Calculated properties

Within r2SCAN, InAl3Ga2N6 (Cm) is found to have a formation energy per atom of -1.04 eV per atom. HfZrTiSe6 (P312) (at 1.5 gigapascals) was studied in HSE06+D3(BJ), where its computed E_gap equals 0.15 eV. YTiB4 (Pmmm) ((1,1) superlattice) was studied in r2SCAN, where its mean density of states in a window of roughly ±0.4 eV centred on EF equals 0.221 states/eV per atom, its directionally averaged bare plasma frequency equals 4.340 eV and its direction-averaged ρλ equals 15.24 10⁻¹⁶ Ω m². stannite Cu2MnSnS4 (I-42m) (+1.5% biaxial strain in the (110) plane) was studied in r²SCAN+rVV10, where its V/N equals 20.4 Å3/atom. CaGe2Te3 (Immm) was studied in HLE17, where its hole effective mass (harmonic mean over directions) equals 0.151 m₀. BaMgBiF (P4/nmm) ((001) biaxial strain, ε = +1%) was studied in r²SCAN+D3(BJ), where its E(ε) − E(0) equals 1.117 meV/atom and its ⟨σ∥⟩ (tension positive) equals 0.668 GPa. Within r2SCAN, ordered Mg0.5Zn0.5S0.75Te0.25 (Amm2) (at 3 gigapascals) is found to have a computed smallest valence-to-conduction band gap at the same k-point of 1.630 eV. MgMoSe4 (C2/c) ((010)-plane biaxial strain: +3%, cell clamped out of plane) was studied in HSE06, where its computed E_gap equals 0.48 eV. ZrTaAlC (P6_3mc) was studied in r2SCAN, where its formation energy per atom equals -0.71 eV per atom. Within TM, La2PtGa (P4/mmm) is found to have a V/N of 24.9 Å3/atom. Within PBEsol, K3NaN4Cl2 (Cm) is found to have a mean density of states in a window of roughly ±0.4 eV centred on EF of 0.469 states/eV per atom, a Hill-averaged shear modulus GH of 10.51 GPa, an aggregate Young's modulus Y (VRH) of 26.90 GPa, a highest phonon frequency at q = 0 for the cell used in the calculation of 1892 1/cm, an energy of mixing ΔE_mix (reference states: K2N2Cl and Na2N2Cl, both in space group C2/m) of 10.99 meV/atom and a Hill-averaged Poisson ratio of 0.280. Within LDA, Sc2ZnGeO6 (R3) (remark: doubtful: it includes the strain energy of another functional's geometry) is found to have a formation energy per atom of -2.88 eV per atom.